Simulation summary

GGA-PBEsol gives α-lithium nitride (under uniaxial strain of -0.5% in the [0001] direction) a lattice constant a of 3.610 Å, a lattice constant c of 3.830 Å, a density of 1.338 g/cm³, a mean distance to the nearest neighbour of 2.000 Å, a shortest distance from N to its first shell of neighbours of 1.915 Å and a longest distance from N to its first shell of neighbours of 2.084 Å. When unstrained Li3N (P6/mmm) is measured, a = 3.665, c = 3.889 Å and the density is 1.28 g/cm³.

PET-OMat-S (machine-learned potential) predicts that La3NbO7 in Cmcm (-2.4% biaxial strain in the (001) plane) has an energy relative to the unstrained cell of 13.05 meV/atom and a mean in-plane stress, positive in tension of -5.861 GPa.